{"compound": "(111)-oriented bixbyite In2O3 with a bare surface", "system": "surface In atom (bonded to 5 O, and to Cl of the adsorbate; 1.0 Å below the adsorbate-free surface's top heavy atom; one of 2 alike) beside the adsorbed product of the step HfCl4 → HfCl3* + Cl*, coverage 0.56 × 10¹⁴ cm⁻²", "method": "r2SCAN ΔSCF on r2SCAN+rVV10 geometries", "remark": "its lab check passed, but had no case like this; its calibration, in a metal, may not carry over; the product may have lower forms", "core-level In 3d5/2 binding energy (from the vacuum level of the adsorbate-free surface, calibrated to one measured line) [eV]": 449.46}
{"compound": "p(2×1)-O/Mo(110) (0.5 ML, threefold hollow)", "system": "In atom (bonded to 3 C, and to O of the surface) of intact adsorbed InMe3, coverage 0.89 × 10¹⁴ cm⁻²", "method": "r2SCAN ΔSCF on r2SCAN+rVV10 geometries", "remark": "its lab check passed, but had no case like this; its calibration, in a metal, may not carry over; at best metastable, as a reacted form is lower", "core-level In 3d5/2 binding energy (from the Fermi level, calibrated to one measured line) [eV]": 443.58}
{"compound": "InP(110) (clean surface)", "system": "surface In atom (bonded to 3 P, and to N of the adsorbate; 0.1 Å below the adsorbate-free surface's top heavy atom; one of 2 alike) beside the adsorbed product of the step Hf(NMe2)4 → Hf(NMe2)3* + NMe2*, coverage 0.68 × 10¹⁴ cm⁻²", "method": "PBEsol ΔSCF on r2SCAN+rVV10 geometries", "remark": "its lab check passed, but had no case like this; its calibration, in a metal, may not carry over; the product may have lower forms", "core-level In 3d5/2 binding energy (from the vacuum level of the adsorbate-free surface, calibrated to one measured line) [eV]": 448.86}
{"compound": "bare amorphous InGaZnO4", "system": "surface In atom (bonded to 4 O, and to N of the adsorbate; 1.1 Å below the adsorbate-free surface's top heavy atom) beside intact adsorbed Hf(NMe2)4, coverage 0.86 per nm²", "method": "r2SCAN ΔSCF on r2SCAN+rVV10 geometries", "remark": "its lab check passed, but had no case like this; one small patch, and a learned potential made the glass; partly dissociated, with a bond stretched by over 18%; its calibration, in a metal, may not carry over", "core-level In 3d5/2 binding energy (from the vacuum level of the adsorbate-free surface, calibrated to one measured line) [eV]": 450.20}
{"compound": "bare CoSi2(111), ending in a Si-Co-Si trilayer", "system": "In atom (bonded to 3 Cl, and to Co and Si of the surface) of intact adsorbed InCl3, coverage 0.91 per nm²", "method": "PBEsol ΔSCF on r2SCAN+rVV10 geometries", "remark": "its lab check passed, but had no case like this; its calibration, in a metal, may not carry over; at best metastable, as a reacted form is lower", "core-level In 3d5/2 binding energy (from the Fermi level, calibrated to one measured line) [eV]": 444.60}
{"compound": "am-Al2O3 with a surface OH concentration of 7.2 per nm²", "system": "In atom (bonded to 3 C, and to O of the surface) of intact adsorbed InMe3, coverage 0.90 × 10¹⁴ cm⁻²", "method": "PBEsol ΔSCF on r2SCAN+rVV10 geometries", "remark": "its lab check passed, but had no case like this; one small patch, and a learned potential made the glass; the surface is metastable, as it has a lower form; its calibration, in a metal, may not carry over; at best metastable, as a reacted form is lower; a bond of the surface opens", "core-level In 3d5/2 binding energy (from the vacuum level of the adsorbate-free surface, calibrated to one measured line) [eV]": 448.46}
{"compound": "clean Rh(111)", "system": "In atom (in CH3In; bonded to C, and to 3 Rh of the surface) of reacted InMe3 (split into CH3In (on Rh) and 2 × CH3 (on Rh)), coverage 1.01 × 10¹⁴ cm⁻²", "method": "RPBE ΔSCF on r2SCAN+rVV10 geometries", "remark": "its lab check passed, but had no case like this; its calibration, in a metal, may not carry over; other products may be lower", "core-level In 3d5/2 binding energy (from the Fermi level, calibrated to one measured line) [eV]": 443.72}
{"compound": "TiN(100) (clean surface)", "system": "In atom (bonded to 3 C, and to N of the surface) of intact adsorbed InMe3, coverage 0.86 × 10¹⁴ cm⁻²", "method": "r2SCAN ΔSCF on r2SCAN+rVV10 geometries", "remark": "its lab check passed, but had no case like this; its calibration, in a metal, may not carry over; the hole is probably overscreened in this small cell", "core-level In 3d5/2 binding energy (from the Fermi level, calibrated to one measured line) [eV]": 445.03}
{"compound": "gaseous indium tribromide (InBr3)", "system": "In atom (bonded to 3 Br), single molecule in vacuum", "method": "r2SCAN ΔSCF on r2SCAN+rVV10 geometries", "remark": "its lab check passed, but lacked some of these elements; its calibration, in a metal, may not carry over", "core-level In 3d5/2 binding energy (from the vacuum level, calibrated to one measured line) [eV]": 452.93}
{"compound": "gaseous (3-dimethylaminopropyl)dimethylindium (InMe2(dmp))", "system": "In atom (bonded to 3 C and N), isolated molecule", "method": "HSE06 ΔSCF on r2SCAN+rVV10 geometries", "remark": "its lab check passed, but lacked some of these elements; its calibration, in a metal, may not carry over", "core-level In 3d5/2 binding energy (from the vacuum level, calibrated to one measured line) [eV]": 449.16}
{"compound": "bare GaAs(110)", "system": "In atom (in C2H6In; bonded to 2 C, and to As of the surface) of reacted InMe3 (split into C2H6In (on As) and CH3 (on Ga)), coverage 0.74 per nm²", "method": "HSE06 ΔSCF on r2SCAN+rVV10 geometries", "remark": "its lab check passed, but had no case like this; its calibration, in a metal, may not carry over; other products may be lower", "core-level In 3d5/2 binding energy (from the vacuum level of the adsorbate-free surface, calibrated to one measured line) [eV]": 449.74}